Relaxed structures from a DFT study of an O vacancy near the interface of SiO2 on 4H-SiC(11-20)

They can include metastable forms and reference structures, such as a clean host or a free molecule. Learned potentials proposed many of the starting structures, and made any amorphous part.

A reaction's end (C80H6O56Si106), relaxed in r2SCAN:
248
Lattice="10.6618 0 0 0 10.0772 0 0.455 0.5969 26.1351" pbc="T T T"
C 8.104 2.123 0.52
Si 2.805 0.167 0.625
C 2.826 2.088 0.59
C 6.42 9.528 0.615
Si 8.121 0.22 0.711
Si 4.574 5.198 0.719
C 4.554 7.087 0.657
C 10.05 7.231 0.729
Si 6.346 7.632 0.656
Si 1.023 2.644 0.78
Si 6.33 2.733 0.766
C 0.935 4.54 0.782
C 6.339 4.604 0.811
Si 9.923 5.36 0.782
C 1.087 9.523 0.757
Si 1.175 7.678 0.884
Si 9.021 2.736 2.136
Si 0.127 0.178 2.225
Si 5.45 0.155 2.162
Si 3.699 2.676 2.187
C 3.687 4.559 2.238
C 7.271 7.114 2.216
Si 3.72 7.719 2.249
Si 9.048 7.778 2.227
C 3.676 9.623 2.196
C 9.015 9.665 2.226
C 5.463 2.044 2.254
C 0.119 2.062 2.267
C 9.028 4.627 2.264
Si 1.913 5.17 2.289
Si 7.25 5.23 2.305
C 1.983 7.04 2.368
Si 2.802 0.171 3.749
C 2.795 2.063 3.74
C 8.134 2.091 3.718
C 6.358 9.619 3.724
Si 8.128 0.198 3.757
Si 1.013 2.684 3.797
Si 6.352 2.685 3.781
C 1.018 4.566 3.818
C 6.35 4.576 3.809
Si 4.579 5.203 3.781
Si 9.911 5.217 3.803
C 4.612 7.103 3.773
C 9.916 7.119 3.778
Si 1.037 7.723 3.822
Si 6.38 7.735 3.762
C 1.028 9.613 3.763
Si 0.134 0.169 5.309
Si 5.465 0.167 5.285
C 0.128 2.059 5.326
C 5.464 2.06 5.313
Si 3.685 2.684 5.293
Si 9.017 2.694 5.291
C 3.688 4.574 5.316
C 9.019 4.581 5.327
Si 1.914 5.204 5.339
Si 7.243 5.208 5.333
C 1.922 7.099 5.346
C 7.254 7.105 5.307
Si 3.7 7.724 5.308
Si 9.025 7.734 5.314
C 3.689 9.613 5.292
C 9.014 9.625 5.298
Si 2.799 0.165 6.837
Si 8.128 0.17 6.841
C 2.795 2.059 6.833
C 8.126 2.064 6.835
C 4.585 7.098 6.841
Si 6.36 7.725 6.842
C 6.351 9.613 6.831
Si 1.018 2.684 6.864
Si 6.349 2.684 6.854
C 1.023 4.572 6.871
C 6.353 4.573 6.863
Si 4.579 5.203 6.854
Si 9.91 5.207 6.859
C 9.914 7.104 6.851
Si 1.029 7.725 6.869
C 1.02 9.613 6.85
C 5.458 2.057 8.392
C 10.787 2.06 8.405
Si 3.68 2.679 8.376
Si 9.012 2.684 8.385
C 3.69 4.568 8.389
C 9.021 4.573 8.387
Si 1.915 5.201 8.405
Si 7.245 5.202 8.395
C 1.919 7.098 8.399
C 7.25 7.098 8.379
Si 3.695 7.719 8.377
Si 9.024 7.724 8.388
C 3.684 9.607 8.377
C 9.013 9.613 8.381
Si 5.46 10.24 8.378
Si 10.79 10.243 8.393
C 2.786 2.05 9.904
C 8.118 2.056 9.924
Si 6.342 2.678 9.939
C 1.028 4.569 9.944
C 6.358 4.567 9.932
Si 4.583 5.195 9.927
Si 9.915 5.2 9.919
C 4.59 7.089 9.9
C 9.92 7.096 9.922
Si 1.03 7.721 9.934
Si 6.365 7.719 9.915
C 1.011 9.613 9.935
C 6.344 9.608 9.919
Si 2.789 10.234 9.919
Si 8.122 10.238 9.921
Si 1.012 2.681 9.951
Si 3.665 2.668 11.438
C 9.033 4.568 11.447
C 7.278 7.093 11.443
Si 3.701 7.702 11.43
C 5.441 2.054 11.482
C 10.771 2.069 11.511
Si 9.001 2.679 11.464
C 3.693 4.551 11.462
Si 1.927 5.199 11.482
Si 7.256 5.195 11.463
C 1.926 7.093 11.462
Si 9.049 7.724 11.465
C 3.675 9.592 11.458
C 9.005 9.609 11.459
Si 5.44 10.239 11.459
Si 10.78 10.247 11.481
C 2.732 2.023 12.919
C 4.647 7.022 12.9
C 8.077 2.023 12.996
Si 6.326 2.672 13.04
C 6.372 4.554 13.015
Si 4.594 5.145 13.005
Si 9.949 5.222 12.963
C 9.951 7.102 13.01
Si 1.069 7.732 13.015
Si 6.381 7.724 12.956
C 0.994 9.608 13.02
C 6.301 9.614 12.992
Si 2.76 10.22 12.995
Si 8.082 10.204 12.997
Si 1.012 2.71 13.065
C 1.079 4.608 13.055
Si 3.564 2.58 14.445
Si 8.962 2.718 14.436
C 9.026 4.592 14.435
Si 3.852 7.665 14.396
Si 7.284 5.281 14.488
C 7.255 7.141 14.503
C 2.071 7.191 14.53
C 3.716 9.507 14.484
C 8.984 9.531 14.485
Si 10.691 10.199 14.531
C 5.352 2.024 14.57
C 10.713 2.022 14.593
C 3.725 4.485 14.594
Si 1.989 5.312 14.608
Si 9.021 7.664 14.552
Si 5.444 10.205 14.584
H 8.491 9.914 15.387
H 2.867 2.066 15.639
O 4.749 7.241 15.734
O 6.192 9.446 15.841
O 3.053 9.461 15.809
O 5.465 2.676 15.887
O 0.974 5.045 15.852
O 6.443 4.984 15.862
Si 9.999 5.208 15.937
O 9.676 6.846 15.873
O 0.553 9.432 15.881
O 0.351 2.429 15.986
O 8.461 2.429 15.993
Si 4.989 4.271 15.993
Si 6.284 7.797 15.971
Si 1.784 8.38 15.962
Si 9.722 3.07 16.86
O 1.687 7.557 17.34
O 4.363 4.61 17.433
O 6.91 7.462 17.436
O 9.71 2.617 18.378
H 9.205 5.831 18.791
Si 1.752 7.751 18.937
Si 7.141 8.137 18.904
O 8.596 8.863 18.931
Si 4.569 4.253 18.986
O 5.844 9.092 19.124
O 3.33 7.994 19.216
O 4.04 2.769 19.261
H 9.78 5.763 19.256
O 0.637 8.868 19.31
O 6.137 4.311 19.354
O 3.633 10.4 19.623
O 1.427 6.439 19.844
Si 4.398 9.023 19.846
Si 9.342 2.254 19.898
O 3.763 5.267 19.926
Si 9.844 9.249 19.911
O 7.158 7.111 20.146
O 9.767 0.746 20.168
Si 3.295 1.742 20.232
O 7.779 2.463 20.207
O 1.713 2.05 20.251
Si 6.874 3.709 20.667
Si 2.493 5.69 20.823
O 10.165 3.221 20.89
O 7.74 4.889 21.328
Si 1.017 2.986 21.37
O 9.722 8.568 21.364
O 4.618 8.659 21.404
O 1.765 4.413 21.472
Si 7.189 6.378 21.587
O 3.726 1.782 21.785
O 5.795 3.275 21.764
O 3.048 6.626 22.025
O 5.688 6.384 22.202
Si 4.433 7.39 22.392
Si 4.991 2.221 22.667
O 8.175 7.032 22.684
O 1.067 2.272 22.832
Si 9.006 8.41 22.793
O 5.893 0.939 22.988
O 7.975 9.595 23.14
Si 7.181 0.68 23.928
O 8.072 2.039 23.928
O 4.42 7.923 23.91
O 10.151 8.32 23.941
O 4.516 2.905 24.037
O 10.052 3.762 24.047
Si 0.868 3.127 24.189
O 2.218 4.037 24.368
O 7.601 4.573 24.427
Si 8.649 3.311 24.745
Si 3.638 3.676 25.133
Si 3.967 8.364 25.383
Si 10.31 8.992 25.396
O 6.471 10.486 25.387
O 4.323 5.104 25.532
Si 7.773 5.8 25.504
O 7.452 7.424 25.458
O 0.976 9.965 25.528
O 3.875 10.002 25.485
O 9.154 10.124 25.523
O 0.757 2.452 25.658
H 6.015 2.895 25.735
O 9.383 5.653 25.677
O 2.478 7.751 25.701
H 1.917 5.532 26.048

A reaction's end (C80H6O56Si106), relaxed in r2SCAN:
248
Lattice="10.6618 0 0 0 10.0772 0 0.455 0.5969 26.1351" pbc="T T T"
C 8.103 2.11 0.515
Si 2.804 0.152 0.604
C 2.828 2.076 0.565
C 6.417 9.516 0.615
Si 8.117 0.209 0.708
Si 1.021 2.633 0.748
Si 4.569 5.187 0.712
C 4.55 7.077 0.654
C 10.048 7.22 0.743
Si 6.342 7.621 0.659
C 1.083 9.513 0.743
Si 6.33 2.723 0.763
C 0.933 4.53 0.764
C 6.335 4.594 0.808
Si 9.919 5.351 0.776
Si 1.173 7.67 0.882
Si 9.022 2.732 2.129
Si 0.126 0.175 2.214
Si 5.446 0.153 2.157
C 0.122 2.06 2.248
Si 3.697 2.671 2.174
C 3.683 4.555 2.233
C 7.268 7.11 2.218
Si 3.717 7.716 2.244
Si 9.044 7.774 2.232
C 3.671 9.621 2.185
C 9.014 9.662 2.223
C 5.461 2.042 2.254
C 9.027 4.623 2.262
Si 1.91 5.166 2.279
Si 7.247 5.226 2.302
C 1.981 7.037 2.366
Si 2.799 0.175 3.74
C 2.794 2.067 3.732
C 8.134 2.097 3.716
C 6.355 9.624 3.72
Si 8.127 0.203 3.753
Si 1.012 2.688 3.785
Si 6.351 2.69 3.779
C 1.016 4.57 3.812
C 6.348 4.58 3.81
Si 4.576 5.207 3.777
Si 9.908 5.221 3.802
C 4.609 7.107 3.771
C 9.913 7.123 3.781
Si 1.034 7.727 3.818
Si 6.377 7.74 3.761
C 1.026 9.617 3.757
Si 0.133 0.181 5.302
Si 5.463 0.18 5.281
C 0.129 2.072 5.32
C 5.464 2.073 5.314
Si 3.684 2.695 5.288
Si 9.017 2.706 5.291
C 3.686 4.586 5.316
C 9.018 4.593 5.331
Si 1.911 5.215 5.336
Si 7.241 5.221 5.334
C 1.92 7.111 5.344
C 7.251 7.117 5.308
Si 3.698 7.736 5.305
Si 9.022 7.747 5.312
C 3.687 9.626 5.287
C 9.012 9.638 5.295
Si 2.798 0.184 6.833
Si 8.127 0.191 6.837
C 2.796 2.079 6.833
C 8.127 2.086 6.841
C 4.582 7.118 6.841
C 9.912 7.124 6.849
Si 6.357 7.745 6.841
C 1.02 9.633 6.845
C 6.35 9.634 6.829
Si 1.018 2.703 6.861
Si 6.349 2.704 6.855
C 1.022 4.592 6.874
C 6.352 4.594 6.868
Si 4.577 5.223 6.855
Si 9.908 5.227 6.865
Si 1.027 7.744 6.866
Si 5.46 0.191 8.376
Si 10.791 0.193 8.386
C 5.461 2.086 8.397
C 10.79 2.087 8.407
Si 3.682 2.706 8.378
Si 9.014 2.713 8.394
C 3.688 4.595 8.396
C 9.02 4.601 8.403
Si 1.913 5.228 8.411
Si 7.243 5.231 8.402
C 1.917 7.123 8.399
C 7.247 7.126 8.38
Si 3.693 7.745 8.377
Si 9.022 7.753 8.38
C 3.684 9.634 8.376
C 9.012 9.643 8.377
C 2.791 2.083 9.911
C 8.123 2.097 9.942
Si 6.347 2.716 9.945
C 6.358 4.604 9.945
Si 4.58 5.229 9.936
Si 9.912 5.237 9.94
C 4.587 7.123 9.904
C 9.918 7.133 9.911
Si 1.03 7.753 9.932
Si 6.361 7.755 9.914
C 1.013 9.645 9.927
C 6.345 9.646 9.918
Si 2.792 10.267 9.918
Si 8.122 10.279 9.915
Si 1.014 2.715 9.954
C 1.026 4.603 9.957
Si 3.676 2.708 11.445
C 7.272 7.138 11.443
Si 3.702 7.74 11.435
Si 9.043 7.772 11.439
C 5.456 2.1 11.493
C 10.776 2.11 11.517
Si 9.007 2.73 11.492
C 3.692 4.59 11.478
C 9.029 4.615 11.487
Si 1.924 5.236 11.499
Si 7.249 5.241 11.481
C 1.929 7.127 11.463
C 3.679 9.631 11.458
C 9.002 9.664 11.45
Si 5.442 10.284 11.458
Si 10.782 10.286 11.467
C 2.745 2.062 12.924
C 4.642 7.07 12.914
C 6.371 4.612 13.044
Si 4.584 5.193 13.028
Si 9.937 5.272 13.012
C 9.945 7.154 12.964
Si 1.071 7.763 13.011
Si 6.377 7.779 12.956
C 1.006 9.636 12.992
C 6.304 9.672 12.992
Si 2.767 10.258 12.994
Si 8.077 10.299 12.981
C 8.108 2.119 13.056
Si 6.342 2.73 13.057
Si 1.029 2.752 13.062
C 1.068 4.652 13.083
Si 3.849 7.706 14.419
Si 9.011 7.8 14.449
C 8.98 9.63 14.432
Si 3.573 2.619 14.453
Si 9.025 2.805 14.538
Si 7.277 5.352 14.523
C 7.266 7.21 14.501
C 3.716 9.549 14.494
Si 10.698 10.243 14.469
C 10.754 2.045 14.568
C 5.364 2.074 14.574
C 3.703 4.525 14.621
C 9.033 4.69 14.575
C 2.06 7.228 14.554
Si 5.447 10.253 14.591
Si 1.949 5.345 14.661
H 8.502 9.978 15.355
H 2.907 2.086 15.653
O 9.821 7.161 15.723
O 4.764 7.295 15.749
O 0.567 9.539 15.84
O 3.061 9.497 15.826
O 6.201 9.499 15.85
O 5.511 2.737 15.879
O 0.889 5.085 15.898
O 6.413 5.072 15.883
O 0.507 2.278 15.974
Si 4.982 4.315 16.006
Si 9.975 5.551 15.993
Si 6.303 7.851 15.981
Si 1.759 8.451 15.965
O 8.608 2.387 16.089
Si 9.937 2.48 17.059
H 9.403 5.415 17.328
O 4.342 4.62 17.444
O 6.966 7.485 17.424
O 1.617 7.665 17.361
H 10.206 3.759 17.693
O 9.706 1.532 18.343
Si 7.189 8.064 18.936
Si 4.558 4.269 18.998
Si 1.736 7.803 18.963
O 8.642 8.79 19.021
O 3.315 8.05 19.207
O 5.894 9.007 19.169
O 3.961 2.823 19.304
O 6.132 4.275 19.336
O 0.649 8.914 19.437
O 3.824 10.431 19.654
O 1.419 6.453 19.811
Si 9.322 1.917 19.881
O 3.786 5.331 19.916
Si 4.443 8.987 19.871
O 7.794 2.397 20.032
Si 9.838 9.126 20.082
O 1.725 1.881 20.249
O 7.188 7.003 20.152
Si 3.326 1.718 20.265
O 10.188 3.094 20.579
Si 6.916 3.623 20.597
O 9.618 0.544 20.653
Si 2.467 5.67 20.78
Si 0.982 2.913 21.248
O 1.733 4.342 21.317
O 7.761 4.793 21.315
O 9.728 8.25 21.425
O 4.609 8.572 21.422
Si 7.166 6.267 21.597
O 5.861 3.146 21.701
O 3.71 1.791 21.831
O 2.998 6.556 22.036
O 5.641 6.265 22.165
Si 4.406 7.294 22.392
Si 5.025 2.181 22.667
O 0.971 2.29 22.752
O 8.068 6.931 22.767
Si 8.967 8.274 22.846
O 5.897 0.879 22.995
O 7.987 9.523 23.136
Si 7.2 0.625 23.921
O 8.078 1.998 23.92
O 4.413 7.841 23.911
O 4.585 2.924 24.022
O 10.035 3.763 24.038
O 10.114 8.226 23.992
Si 0.855 3.12 24.136
O 2.237 3.99 24.301
O 7.589 4.542 24.434
Si 8.641 3.282 24.736
Si 3.65 3.66 25.101
Si 3.963 8.334 25.372
Si 10.296 8.964 25.41
O 6.475 10.456 25.381
O 4.311 5.094 25.525
Si 7.767 5.784 25.497
O 7.448 7.411 25.464
O 0.962 9.944 25.517
O 3.87 9.975 25.465
O 9.144 10.103 25.521
O 0.764 2.447 25.614
H 6.014 2.872 25.739
O 9.377 5.646 25.673
O 2.471 7.734 25.7
H 1.915 5.527 26.03

A reaction's end (C80H6O56Si106), relaxed in HSE06:
248
Lattice="10.6618 0 0 0 10.0772 0 0.455 0.5969 26.1351" pbc="T T T"
C 8.104 2.118 0.544
Si 2.8 0.156 0.641
C 2.828 2.079 0.603
C 6.416 9.523 0.626
Si 8.118 0.213 0.733
Si 4.574 5.192 0.741
C 4.552 7.079 0.669
C 10.05 7.224 0.744
Si 6.345 7.622 0.674
Si 1.027 2.639 0.794
Si 6.331 2.728 0.786
C 0.936 4.534 0.802
C 6.338 4.598 0.839
Si 9.925 5.354 0.806
C 1.08 9.516 0.765
Si 1.175 7.672 0.903
Si 5.45 0.146 2.174
Si 0.127 0.171 2.237
Si 3.699 2.667 2.199
Si 9.021 2.728 2.152
C 7.273 7.108 2.23
Si 9.049 7.772 2.241
C 3.676 9.615 2.208
C 9.016 9.658 2.242
C 5.462 2.034 2.269
C 0.119 2.054 2.278
C 3.686 4.551 2.255
C 9.029 4.62 2.283
Si 1.914 5.162 2.305
Si 7.253 5.224 2.325
Si 3.721 7.712 2.26
C 1.986 7.032 2.383
C 2.793 2.056 3.748
C 8.133 2.085 3.729
C 6.358 9.613 3.733
Si 2.801 0.164 3.757
Si 8.128 0.192 3.769
Si 1.013 2.677 3.806
Si 6.351 2.678 3.791
C 1.018 4.558 3.83
C 6.35 4.569 3.823
Si 4.58 5.196 3.792
Si 9.913 5.21 3.817
C 4.615 7.096 3.781
C 9.918 7.112 3.788
Si 1.038 7.717 3.832
Si 6.382 7.729 3.772
C 1.029 9.606 3.772
Si 0.133 0.163 5.314
Si 5.464 0.161 5.29
C 0.127 2.053 5.332
C 5.462 2.054 5.319
Si 3.685 2.677 5.298
Si 9.017 2.688 5.298
C 3.689 4.568 5.323
C 9.02 4.575 5.335
Si 1.916 5.198 5.346
Si 7.245 5.202 5.342
C 7.256 7.098 5.313
Si 3.702 7.718 5.313
Si 9.026 7.729 5.32
C 3.69 9.607 5.297
C 9.014 9.619 5.305
C 1.925 7.093 5.353
Si 2.798 0.16 6.838
Si 8.127 0.165 6.843
C 2.794 2.054 6.834
C 8.124 2.058 6.838
C 4.588 7.092 6.842
Si 6.361 7.72 6.845
C 6.352 9.608 6.832
Si 1.017 2.678 6.866
Si 6.348 2.678 6.857
C 1.024 4.566 6.874
C 6.354 4.567 6.867
Si 4.581 5.198 6.856
Si 9.912 5.202 6.862
C 9.917 7.098 6.854
Si 1.031 7.719 6.872
C 1.021 9.608 6.852
C 5.457 2.052 8.39
C 10.786 2.055 8.403
Si 3.68 2.675 8.374
Si 9.012 2.679 8.383
C 3.69 4.563 8.388
C 9.021 4.568 8.386
Si 1.917 5.197 8.404
Si 7.247 5.198 8.394
C 1.922 7.093 8.398
C 7.253 7.093 8.377
Si 3.696 7.714 8.374
Si 9.026 7.719 8.387
C 3.685 9.602 8.374
C 9.014 9.608 8.379
Si 5.46 10.235 8.375
Si 10.79 10.239 8.39
C 2.784 2.045 9.898
C 8.116 2.052 9.919
Si 1.011 2.677 9.947
Si 6.342 2.674 9.933
C 1.029 4.564 9.939
C 6.359 4.563 9.928
Si 4.585 5.191 9.922
Si 9.917 5.196 9.913
C 4.593 7.085 9.894
C 9.924 7.091 9.916
Si 1.032 7.717 9.929
Si 6.367 7.715 9.91
C 1.012 9.609 9.929
C 6.345 9.604 9.912
Si 2.789 10.23 9.913
Si 8.121 10.235 9.915
Si 3.664 2.665 11.427
C 9.034 4.564 11.437
C 7.282 7.089 11.434
Si 3.703 7.699 11.42
C 3.676 9.589 11.447
C 9.006 9.606 11.448
Si 5.44 10.236 11.446
C 5.44 2.051 11.471
C 10.769 2.066 11.502
Si 9 2.676 11.456
C 3.694 4.548 11.452
Si 1.929 5.196 11.473
Si 7.258 5.192 11.454
C 1.929 7.09 11.453
Si 9.052 7.721 11.455
Si 10.78 10.244 11.47
C 2.729 2.02 12.904
Si 9.952 5.22 12.946
C 4.651 7.019 12.885
Si 6.383 7.723 12.942
C 8.076 2.019 12.986
Si 6.325 2.668 13.025
C 1.081 4.605 13.042
C 6.373 4.551 13.002
Si 4.596 5.142 12.992
C 9.956 7.099 12.996
Si 1.072 7.731 13.002
C 0.995 9.607 13.005
C 6.302 9.612 12.976
Si 2.761 10.218 12.98
Si 8.082 10.201 12.982
Si 1.009 2.706 13.053
Si 3.566 2.581 14.423
Si 8.966 2.717 14.422
C 9.026 4.593 14.415
Si 3.857 7.668 14.378
Si 7.283 5.282 14.471
C 7.256 7.142 14.488
C 2.077 7.192 14.516
Si 9.023 7.66 14.533
C 3.711 9.51 14.472
C 8.985 9.528 14.468
Si 10.691 10.199 14.511
C 5.353 2.027 14.553
C 10.716 2.023 14.584
C 3.727 4.484 14.576
Si 1.994 5.314 14.588
Si 5.44 10.207 14.561
H 8.491 9.911 15.368
H 2.877 2.071 15.624
O 4.752 7.252 15.715
O 5.473 2.675 15.849
O 6.441 4.987 15.842
O 0.977 5.053 15.829
O 3.052 9.467 15.777
O 6.194 9.453 15.813
Si 10.004 5.211 15.908
O 9.672 6.842 15.853
Si 1.789 8.387 15.944
O 0.556 9.431 15.857
O 0.356 2.436 15.954
O 8.477 2.437 15.982
Si 4.994 4.264 15.972
Si 6.285 7.808 15.952
Si 9.739 3.087 16.834
O 1.697 7.584 17.332
O 4.372 4.588 17.415
O 6.905 7.489 17.421
O 9.737 2.672 18.36
H 9.204 5.806 18.752
Si 1.739 7.768 18.93
Si 7.127 8.146 18.896
O 8.578 8.872 18.942
Si 4.559 4.257 18.974
O 5.828 9.09 19.129
H 9.801 5.751 19.192
O 3.309 8.019 19.232
O 4.031 2.78 19.268
O 0.614 8.87 19.299
O 6.118 4.325 19.363
O 3.64 10.419 19.631
O 1.414 6.454 19.832
Si 9.354 2.288 19.869
O 3.739 5.282 19.888
Si 4.387 9.035 19.855
Si 9.831 9.273 19.904
O 9.765 0.774 20.109
O 7.147 7.109 20.125
Si 3.3 1.755 20.246
O 7.792 2.501 20.172
O 1.72 2.059 20.274
Si 6.875 3.725 20.662
Si 2.486 5.706 20.802
O 10.172 3.231 20.884
O 7.729 4.909 21.326
Si 1.019 3.006 21.376
O 9.724 8.642 21.378
O 4.603 8.677 21.414
O 1.764 4.433 21.461
Si 7.186 6.4 21.574
O 3.742 1.796 21.794
O 5.82 3.265 21.77
O 3.052 6.632 22.005
O 5.692 6.417 22.2
Si 4.425 7.404 22.393
Si 5.003 2.233 22.68
O 8.184 7.062 22.652
O 1.068 2.304 22.841
Si 9.007 8.438 22.799
O 5.897 0.955 23.024
O 7.968 9.604 23.17
O 4.393 7.917 23.917
Si 7.183 0.689 23.961
O 8.079 2.039 23.966
O 4.518 2.927 24.041
O 10.145 8.331 23.952
O 10.052 3.763 24.078
Si 0.87 3.137 24.208
O 2.219 4.041 24.395
O 7.605 4.568 24.461
Si 8.654 3.311 24.78
Si 3.64 3.675 25.15
Si 3.958 8.355 25.396
Si 10.307 8.989 25.414
O 6.478 10.489 25.418
Si 7.775 5.791 25.537
O 7.451 7.408 25.483
O 3.871 9.991 25.505
O 9.151 10.116 25.549
O 4.325 5.096 25.558
O 0.97 9.96 25.557
O 0.765 2.451 25.67
O 9.383 5.641 25.708
O 2.473 7.747 25.721
H 6.014 2.899 25.751
H 1.916 5.528 26.066

A reaction's end (C80H6O56Si106), relaxed in HSE06:
248
Lattice="10.6618 0 0 0 10.0772 0 0.455 0.5969 26.1351" pbc="T T T"
C 8.105 2.105 0.54
Si 2.8 0.141 0.62
C 2.831 2.067 0.58
C 6.415 9.51 0.625
Si 8.116 0.202 0.731
Si 4.571 5.181 0.734
C 4.549 7.068 0.666
Si 6.342 7.612 0.677
Si 1.026 2.627 0.762
Si 6.332 2.718 0.784
C 0.936 4.524 0.784
C 6.335 4.588 0.836
Si 9.922 5.345 0.802
C 10.05 7.213 0.759
C 1.076 9.506 0.751
Si 1.174 7.664 0.901
Si 9.023 2.724 2.146
Si 5.448 0.144 2.168
Si 0.128 0.167 2.226
Si 3.698 2.662 2.187
C 7.271 7.103 2.233
Si 9.046 7.768 2.246
C 3.672 9.612 2.196
C 9.016 9.655 2.24
C 5.461 2.032 2.268
C 0.123 2.052 2.259
C 3.684 4.546 2.25
C 9.028 4.615 2.282
Si 1.912 5.157 2.295
Si 7.251 5.22 2.323
Si 3.719 7.709 2.254
C 1.984 7.028 2.381
Si 2.8 0.168 3.748
C 2.793 2.059 3.741
C 8.134 2.089 3.727
C 6.356 9.617 3.729
Si 8.127 0.197 3.764
Si 1.013 2.68 3.794
Si 6.351 2.682 3.789
C 1.017 4.562 3.825
C 6.349 4.573 3.824
Si 4.578 5.2 3.788
Si 9.912 5.214 3.816
C 4.613 7.1 3.779
C 9.917 7.115 3.791
Si 1.036 7.72 3.829
Si 6.379 7.733 3.771
C 1.028 9.61 3.765
Si 0.133 0.174 5.307
Si 5.464 0.173 5.286
C 0.128 2.064 5.326
C 5.463 2.066 5.32
Si 3.685 2.688 5.293
Si 9.017 2.699 5.297
C 3.688 4.579 5.323
C 9.019 4.586 5.34
Si 1.914 5.208 5.344
Si 7.243 5.214 5.343
C 7.254 7.11 5.314
Si 3.7 7.729 5.31
Si 9.024 7.74 5.319
C 3.689 9.619 5.292
C 9.014 9.631 5.302
C 1.924 7.104 5.351
Si 2.799 0.178 6.834
Si 8.127 0.185 6.839
C 2.795 2.072 6.834
C 8.126 2.079 6.843
C 4.586 7.111 6.843
Si 6.359 7.739 6.843
C 1.021 9.626 6.846
C 6.352 9.627 6.83
Si 1.018 2.697 6.863
Si 6.349 2.698 6.858
C 1.023 4.585 6.877
C 6.354 4.587 6.873
Si 4.579 5.216 6.858
Si 9.911 5.221 6.869
C 9.916 7.117 6.851
Si 1.03 7.737 6.869
C 5.46 2.08 8.395
C 10.789 2.081 8.405
Si 3.682 2.701 8.375
Si 9.014 2.707 8.392
C 3.69 4.589 8.395
C 9.021 4.595 8.403
Si 1.915 5.222 8.41
Si 7.246 5.226 8.402
C 1.921 7.117 8.398
C 7.251 7.12 8.378
Si 3.696 7.74 8.374
Si 9.025 7.747 8.378
C 3.686 9.629 8.373
C 9.014 9.637 8.374
Si 5.46 10.263 8.373
Si 10.791 10.265 8.383
C 2.79 2.078 9.904
C 8.122 2.092 9.935
Si 1.014 2.709 9.949
Si 6.347 2.711 9.938
C 6.359 4.599 9.941
Si 4.583 5.224 9.931
Si 9.915 5.232 9.935
C 4.591 7.117 9.898
C 9.922 7.127 9.904
Si 1.033 7.748 9.927
Si 6.364 7.75 9.908
C 1.015 9.64 9.92
C 6.346 9.64 9.911
Si 2.792 10.262 9.911
Si 8.122 10.274 9.908
C 1.027 4.597 9.953
Si 3.676 2.703 11.434
C 7.276 7.134 11.434
Si 3.705 7.736 11.425
Si 9.046 7.767 11.428
C 3.681 9.626 11.447
C 9.003 9.659 11.438
Si 5.442 10.28 11.446
C 5.455 2.095 11.482
C 10.775 2.105 11.507
Si 9.006 2.725 11.481
C 3.694 4.585 11.469
C 9.031 4.61 11.478
Si 1.927 5.232 11.49
Si 7.252 5.237 11.473
C 1.933 7.122 11.454
Si 10.783 10.282 11.455
C 2.743 2.058 12.908
C 4.647 7.066 12.899
C 9.95 7.149 12.948
Si 6.38 7.776 12.944
C 8.107 2.115 13.041
Si 1.028 2.747 13.048
Si 6.341 2.725 13.042
C 6.373 4.608 13.032
Si 4.587 5.189 13.016
Si 9.939 5.268 12.999
Si 1.075 7.76 12.998
C 1.008 9.632 12.975
C 6.304 9.669 12.976
Si 2.768 10.254 12.979
Si 8.077 10.294 12.964
C 1.07 4.649 13.071
Si 3.575 2.619 14.432
Si 3.853 7.707 14.401
Si 9.015 7.796 14.429
C 8.98 9.626 14.412
Si 10.697 10.24 14.446
Si 9.029 2.801 14.517
Si 7.279 5.351 14.507
C 2.065 7.228 14.54
C 7.268 7.209 14.487
C 3.71 9.55 14.482
C 10.758 2.042 14.556
C 5.365 2.075 14.556
C 3.705 4.524 14.603
C 9.035 4.687 14.559
Si 1.952 5.345 14.642
Si 5.443 10.253 14.568
H 8.503 9.974 15.335
H 2.914 2.09 15.637
O 9.826 7.158 15.699
O 4.768 7.304 15.729
O 5.516 2.734 15.842
O 0.568 9.537 15.814
O 3.06 9.5 15.793
O 6.203 9.504 15.823
O 0.506 2.275 15.942
O 0.893 5.089 15.877
O 6.411 5.072 15.863
Si 1.762 8.456 15.945
Si 4.987 4.307 15.985
Si 9.979 5.551 15.971
Si 6.303 7.86 15.963
O 8.616 2.383 16.065
Si 9.943 2.495 17.029
H 9.408 5.426 17.308
O 4.352 4.598 17.426
O 6.959 7.511 17.412
O 1.627 7.691 17.352
H 10.209 3.787 17.637
O 9.72 1.573 18.328
Si 7.173 8.08 18.927
Si 4.549 4.276 18.986
Si 1.717 7.824 18.954
O 8.617 8.812 19.027
O 3.288 8.075 19.226
O 5.87 9.007 19.17
O 3.965 2.831 19.309
O 6.114 4.298 19.351
O 0.619 8.924 19.418
O 3.82 10.45 19.659
O 1.4 6.473 19.799
Si 9.328 1.951 19.863
O 3.754 5.342 19.875
Si 4.425 9.003 19.88
O 7.805 2.443 20.006
O 7.182 7.014 20.136
Si 9.82 9.151 20.076
Si 3.333 1.735 20.278
O 1.736 1.905 20.27
O 9.605 0.574 20.628
O 10.197 3.114 20.573
Si 6.916 3.647 20.597
Si 2.454 5.692 20.759
Si 0.984 2.941 21.255
O 1.724 4.372 21.314
O 7.75 4.821 21.314
O 9.729 8.299 21.435
O 4.592 8.599 21.431
Si 7.159 6.296 21.585
O 5.889 3.142 21.712
O 3.732 1.805 21.837
O 2.998 6.572 22.012
O 5.637 6.3 22.155
Si 4.394 7.314 22.391
Si 5.039 2.195 22.68
O 8.063 6.964 22.748
O 0.973 2.326 22.759
Si 8.967 8.298 22.853
O 5.905 0.897 23.03
O 7.991 9.542 23.161
O 4.387 7.838 23.916
Si 7.206 0.636 23.953
O 8.088 2.002 23.96
O 4.586 2.941 24.028
O 10.108 8.234 24.005
O 10.038 3.766 24.071
Si 0.858 3.131 24.155
O 2.24 3.996 24.33
O 7.595 4.539 24.468
Si 8.648 3.285 24.773
Si 3.654 3.658 25.12
Si 3.956 8.326 25.384
Si 10.294 8.959 25.428
O 6.485 10.457 25.41
Si 7.77 5.776 25.531
O 7.448 7.396 25.489
O 0.957 9.937 25.547
O 3.868 9.964 25.486
O 9.143 10.095 25.547
O 0.774 2.446 25.625
O 4.315 5.086 25.552
O 9.377 5.636 25.705
O 2.468 7.729 25.72
H 6.016 2.876 25.755
H 1.914 5.523 26.049
